DFT results

Q: What does r2SCAN+U give for RbLi2CeBr6 (R-3)?
A: The mean Bader basin volume (Rb) is 29.2 Å³, the mean Bader basin volume (Li) is 4.1 Å³, the mean Bader basin volume (Ce) is 20.9 Å³ and the mean Bader basin volume (Br) is 41.4 Å³.

Task: estimate the r2SCAN+rVV10 result for C28H28P6 (P-1).
Answer: mean Bader basin volume (C) 11.4 Å³, mean Bader basin volume (H) 6.7 Å³ and mean Bader basin volume (P) 22.0 Å³

Q: What does r2SCAN meta-GGA give for SrPtGa3 (I4mm)?
A: The mean Bader basin volume (Sr) is 18.5 Å³, the mean Bader basin volume (Pt) is 27.2 Å³ and the mean Bader basin volume (Ga) is 18.8 Å³.

Task: estimate the r2SCAN+rVV10 result for germanium diphosphide (Pbam).
Answer: mean Bader basin volume (Ge) 15.9 Å³ and mean Bader basin volume (P) 23.9 Å³

Q: What does r2SCAN+rVV10 give for SrGeSe3 (P2_1/c)?
A: The mean Bader basin volume (Sr) is 20.5 Å³, the mean Bader basin volume (Ge) is 15.5 Å³ and the mean Bader basin volume (Se) is 32.9 Å³.

Task: estimate the r2SCAN meta-GGA result for K2HgCdF6 (P2_1/c).
Answer: mean Bader basin volume (K) 19.4 Å³, mean Bader basin volume (Hg) 18.2 Å³, mean Bader basin volume (Cd) 14.2 Å³ and mean Bader basin volume (F) 16.0 Å³

Task: estimate the r2SCAN+rVV10 result for YVSe2S2 (P-1).
Answer: mean Bader basin volume (Y) 14.9 Å³, mean Bader basin volume (V) 10.0 Å³, mean Bader basin volume (Se) 34.1 Å³ and mean Bader basin volume (S) 30.3 Å³

Q: What does r2SCAN+rVV10 give for TiTaBi (P4/nmm)?
A: The mean Bader basin volume (Ti) is 12.3 Å³, the mean Bader basin volume (Ta) is 20.4 Å³ and the mean Bader basin volume (Bi) is 33.2 Å³.

Task: estimate the r2SCAN meta-GGA result for Ca4N2ClF (R-3m).
Answer: mean Bader basin volume (Ca) 12.9 Å³, mean Bader basin volume (N) 20.3 Å³, mean Bader basin volume (Cl) 27.9 Å³ and mean Bader basin volume (F) 16.5 Å³

Q: What does r2SCAN meta-GGA give for La12Fe2In3 (I4/mmm)?
A: The mean Bader basin volume (La) is 30.8 Å³, the mean Bader basin volume (Fe) is 25.1 Å³ and the mean Bader basin volume (In) is 43.1 Å³.

Task: estimate the r2SCAN+rVV10 result for BaPb2As2 (R-3m).
Answer: mean Bader basin volume (Ba) 27.8 Å³, mean Bader basin volume (Pb) 31.4 Å³ and mean Bader basin volume (As) 33.9 Å³

Task: estimate the r2SCAN meta-GGA result for titanium nickelide (P31m).
Answer: mean Bader basin volume (Ti) 10.3 Å³ and mean Bader basin volume (Ni) 16.4 Å³

Q: What does r2SCAN meta-GGA give for HfCoRhSn (F-43m)?
A: The mean Bader basin volume (Hf) is 13.1 Å³, the mean Bader basin volume (Co) is 14.0 Å³, the mean Bader basin volume (Rh) is 19.6 Å³ and the mean Bader basin volume (Sn) is 18.1 Å³.

Task: estimate the r2SCAN meta-GGA result for BaPt2GeSb (P2_1/m).
Answer: mean Bader basin volume (Ba) 24.4 Å³, mean Bader basin volume (Pt) 24.3 Å³, mean Bader basin volume (Ge) 17.3 Å³ and mean Bader basin volume (Sb) 22.9 Å³

Q: What does r2SCAN meta-GGA give for EuTiF6 (Fm-3m)?
A: The mean Bader basin volume (Eu) is 18.5 Å³, the mean Bader basin volume (Ti) is 6.8 Å³ and the mean Bader basin volume (F) is 17.0 Å³.

Task: estimate the r2SCAN meta-GGA result for BaSn(PO4)2 (P-3).
Answer: mean Bader basin volume (Ba) 24.6 Å³, mean Bader basin volume (Sn) 9.4 Å³, mean Bader basin volume (P) 2.8 Å³ and mean Bader basin volume (O) 15.6 Å³

Task: estimate the r2SCAN meta-GGA result for Sc5Rh6Al (Immm).
Answer: mean Bader basin volume (Sc) 9.8 Å³, mean Bader basin volume (Rh) 22.3 Å³ and mean Bader basin volume (Al) 8.2 Å³

Q: What does r2SCAN meta-GGA give for Ba8RhAu2Sb (P2/m)?
A: The mean Bader basin volume (Ba) is 44.5 Å³, the mean Bader basin volume (Rh) is 47.8 Å³, the mean Bader basin volume (Au) is 59.0 Å³ and the mean Bader basin volume (Sb) is 66.4 Å³.

Task: estimate the r2SCAN+rVV10 result for C6H6CoNO3P (P-1).
Answer: mean Bader basin volume (N) 13.5 Å³, mean Bader basin volume (H) 6.1 Å³, mean Bader basin volume (Co) 11.2 Å³, mean Bader basin volume (C) 10.2 Å³, mean Bader basin volume (P) 3.4 Å³ and mean Bader basin volume (O) 16.6 Å³

Task: estimate the r2SCAN+U result for NiPdGaF6 (C2/c).
Answer: mean Bader basin volume (Ni) 9.0 Å³, mean Bader basin volume (Pd) 21.1 Å³, mean Bader basin volume (Ga) 6.6 Å³ and mean Bader basin volume (F) 13.8 Å³

Task: estimate the r2SCAN meta-GGA result for Sc3MnNi8 (R3m).
Answer: mean Bader basin volume (Sc) 10.5 Å³, mean Bader basin volume (Mn) 13.2 Å³ and mean Bader basin volume (Ni) 14.0 Å³

Q: What does r2SCAN meta-GGA give for RbNiMnS3 (P21/m)?
A: The mean Bader basin volume (Rb) is 26.7 Å³, the mean Bader basin volume (Ni) is 11.6 Å³, the mean Bader basin volume (Mn) is 10.6 Å³ and the mean Bader basin volume (S) is 27.7 Å³.

Q: What does r2SCAN+rVV10 give for C4H16Cl6N2Sn (Pnnm)?
A: The mean Bader basin volume (N) is 10.3 Å³, the mean Bader basin volume (H) is 5.5 Å³, the mean Bader basin volume (Sn) is 12.3 Å³, the mean Bader basin volume (C) is 9.8 Å³ and the mean Bader basin volume (Cl) is 32.2 Å³.

Q: What does r2SCAN meta-GGA give for Ca4In3 (R-3)?
A: The mean Bader basin volume (Ca) is 16.5 Å³ and the mean Bader basin volume (In) is 46.9 Å³.